At the r2SCAN level, the (11-20) surface of Hf5Al3N in P63/mcm shows an electron work function of 4.53 eV.

According to AMSET without the carriers' screening of phonons (r²SCAN's bands fitted to HSE06's, with spin-orbit coupling), As4 Cs4 Si1 Ti1 in I222, No. 23 (temperature: 900, bands: hse06, carriers: holes, doping: 19) has an AMSET thermopower at 900 K for 10¹⁹ cm⁻³ hole doping of 449 μV K⁻¹, an AMSET power factor S²σ at optimal hole doping at 900 K of 3.5 μW/(cm K²), a p-type PF_max (AMSET, best axis, 900 K) of 10.8 μW/(cm K²), an AMSET p-type PF_best/PF_worst at 900 K and the optimal doping for the best axis of 276.4 and a figure of merit zT at 900 K and optimal hole doping, using an assumed value of κ_l of 0.27.

At the anisotropic Eliashberg theory in r²SCAN level, CoNi4Zn2Si8 in I4/m (spin-orbit: if heavy) shows an anisotropic Eliashberg T_c (r2SCAN, with any spin-orbit correction) of 1.2 K.

According to r2SCAN, WTe7O24 in R-3 has a ρ of 6.50 g/cm³.

According to r²SCAN+rVV10, Ga3 In1 in Pm3̄m, No. 221 has an ω_p,a of 11.20 eV, an ω_p,b of 11.20 eV, a c-axis plasma frequency of 11.20 eV and a free-carrier plasma frequency along the direction where it is highest of 11.20 eV.

According to r²SCAN+rVV10, Al1 As8 In7 in F4̄3m, No. 216 has a ΔE_f of -0.38 eV per atom.

At the r²SCAN+U level, Cu3 O6 Sc1 in Cmmm, No. 65 shows an incompressibility of 191 GPa.

According to r²SCAN+D3, Al1 F6 N1 O1 Zn1 in P3, No. 143 has a shear elastic modulus of 15 GPa and a Young's modulus (Y) of 40 GPa.

According to r2SCAN, Al3 Co1 in P6₃/mmc, No. 194 has a ρ of 4.22 g/cm³, an E_compound − E_competing phases of -1 meV per atom, a cohesive energy (E_coh) of 4.24 eV per atom and a total DOS at the Fermi energy of 0.17 per eV per atom.

According to linear response in r²SCAN, Mg1 Sc3 Tc16 Zr4 in P3m1, No. 156 (spin-orbit: if heavy) has an electron-phonon mass enhancement parameter λ of 1.45.

At the r2SCAN level, Ir1 S2 Sc1 Se1 in Pnma, No. 62 shows an incompressibility of 109 GPa.

At the r2SCAN level, the (331) surface of AuGa2 in Fm-3m shows an electron work function of 4.44 eV.

According to HSE06, As1 K1 Li1 Na1 in Pmn2₁, No. 31 has a calculated smallest valence-to-conduction band separation at the same k-point of 0.95 eV.

At the HSE06+D3 level, Ca2TeBr2 in P-3m1 shows a cell volume per atom of 30.9 Å^3/atom.

At the r2SCAN level, Bi1 Ca1 Li6 Sb2 in Immm, No. 71 (non-spin-polarized) shows a cell volume per atom of 22.9 Å^3/atom.

According to r2SCAN, Ca1 O6 Sc4 in C2/m, No. 12 has a cell volume per atom of 12.1 Å^3/atom.